DFT results

- splitting of surface-bound SiH into hydrogen and silicon adatoms on the (0001) face of ruthenium precovered with 11.8 oxygen atoms per square nanometer, 1.02 nm² surface supercell: r2SCAN+rVV10//rev-vdW-DF2 (remark: the same calculation in rev-vdW-DF2 missed its lab check on clean surfaces' barriers; the barrier may be too high, as the path starts above the reactants' lowest state) intrinsic activation energy of the surface step, from the adsorbed reactant 0.69 eV, E<sub>a</sub>,rev (from separately adsorbed products) 0.19 eV, coverage-induced shift of the transition-state energy from its clean-surface value, both relative to the gas phase 1.60 eV
- reaction HI* → H* + I* on Al/Ni-terminated NiAl(110) precovered with 4.3 I per nm², 0.94 nm² surface supercell: rev-vdW-DF2 (remark: this method missed its lab check on clean surfaces' barriers; the top lies below the separated reactants or products) intrinsic activation energy of the surface step, from the adsorbed reactant -0.05 eV, E<sub>a</sub>,rev (from separately adsorbed products) 1.04 eV
- CH<sub>2</sub>C(O)N(a) → CH<sub>2</sub>CN(a) + O(a) on the Cu(111) facet: r2SCAN+rVV10//rev-vdW-DF2 (remark: the same calculation in rev-vdW-DF2 missed its lab check) intrinsic activation energy of the surface step, from the adsorbed reactant 0.87 eV
- HCOOH* → HCOO* + H* on Mo(110) precovered with 10.7 F/nm², 1.12 nm² surface supercell: rev-vdW-DF2 (remark: this method missed its lab check on clean surfaces' barriers; the layer rearranges into a higher form than its reference, and a lower one may exist; the layer has a lower arrangement that the search missed; the barrier may be too high, as the path starts above the reactants' lowest state) intrinsic activation energy of the surface step, from the adsorbed reactant 0.82 eV, E<sub>a</sub>,rev (from separately adsorbed products) 1.85 eV
- reaction Al(CH3CH(CH2)CH3)3* → Al(CH3CH(CH2)CH3)2* + CH3CH(CH2)CH3* on Al-terminated γ-TiAl(110): RPBE//rev-vdW-DF2 (remark: the reactant is unbound in this method, so this means little) intrinsic activation energy of the surface step, from the adsorbed reactant 0.07 eV
- MoF<sub>5</sub>(ads) → MoF<sub>4</sub>(ads) + F(ads) on Si-terminated Mo<sub>3</sub>Si(110): RPBE//rev-vdW-DF2 (remark: further bonds break past the saddle) intrinsic activation energy of the surface step, from the adsorbed reactant 0.12 eV, E<sub>TS</sub> relative to the gas-phase reactant -1.36 eV
- the reaction Ta((CH3)3CN)(N(CH3)2)(NH)* → Ta((CH3)3CN)(N(CH3)2)N* + H* on N-terminated ε-TaN(10-11): rev-vdW-DF2 (remark: this method missed its lab check) intrinsic activation energy of the surface step, from the adsorbed reactant 1.02 eV
- ScCl<sub>3</sub>* → ScCl<sub>2</sub>* + Cl* on Al/Sc-terminated Al<sub>3</sub>Sc(111): RPBE//rev-vdW-DF2 intrinsic activation energy of the surface step, from the adsorbed reactant 0.70 eV, E<sub>TS</sub> relative to the gas-phase reactant -1.12 eV
- *CH<sub>3</sub>CCCCH<sub>3</sub> → *CH<sub>3</sub>CC + *CH<sub>3</sub>C on the Al-terminated (100) facet of RuAl: optB88-vdW//rev-vdW-DF2 (remark: the same calculation in rev-vdW-DF2 missed its lab check; the saddle has no imaginary mode on a rigid slab) intrinsic activation energy of the surface step, from the adsorbed reactant 1.46 eV
- CH<sub>3</sub>CCHC(a) → CH<sub>2</sub>CCHC(a) + H(a) on the Rh(111) facet: optB88-vdW//rev-vdW-DF2 (remark: the same calculation in rev-vdW-DF2 missed its lab check) intrinsic activation energy of the surface step, from the adsorbed reactant 0.53 eV
- *SiClOCH<sub>3</sub> → *CH<sub>3</sub>O + *SiCl on the Si-terminated (10-12) facet of NbSi<sub>2</sub>: rev-vdW-DF2 (remark: this method missed its lab check; the barrier may be too low, as DFT didn't follow the whole path) intrinsic activation energy of the surface step, from the adsorbed reactant 0.12 eV
- dissociation of adsorbed CH<sub>3</sub>CH<sub>2</sub>CH<sub>3</sub> into CH<sub>3</sub>CH<sub>2</sub>CH<sub>2</sub>* and H* on Si-terminated t-WSi<sub>2</sub>(112) (tetragonal): optB88-vdW//rev-vdW-DF2 (remark: the same calculation in rev-vdW-DF2 missed its lab check) intrinsic activation energy of the surface step, from the adsorbed reactant 1.52 eV, E<sub>TS</sub> relative to the gas-phase reactant 1.12 eV